Calculated properties

Task: estimate the RPBE ΔSCF on r2SCAN+rVV10 geometries result for a surface Ti atom (bonded to 3 O, and to 2 O of the adsorbate; 0.8 Å above the adsorbate-free surface's top heavy atom) beside intact adsorbed O2 on (111) surface of TiN with a full oxygen overlayer where the next nitrogen layer would lie and hydrogen on every third oxygen atom (coverage 1.08 per nm²) (remark: its lab check passed, but had no case like this; an idealized termination; at best metastable, as a reacted form is lower; a bond of the surface opens).
Answer: Ti 2p3/2 binding energy shift relative to the substrate peak 1.17 eV

Task: estimate the RPBE ΔSCF on r2SCAN+rVV10 geometries result for a surface Ti atom (bonded to 8 Si, and to 5 C of the adsorbate; 0.5 Å above the adsorbate-free surface's top heavy atom) beside reacted Pt(MeCp)Me3 (split into C3H9Pt (on Si and Ti) and C6H7 (on Ti)) on bare, unpassivated (001) surface of the C54 polymorph of TiSi₂ (coverage 0.64 per nm²) (remark: its lab check passed, but had no case like this; the thin slab distorts; the surface is metastable, as it has a lower form; other products may be lower).
Answer: Ti 2p3/2 binding energy shift relative to the substrate peak 0.86 eV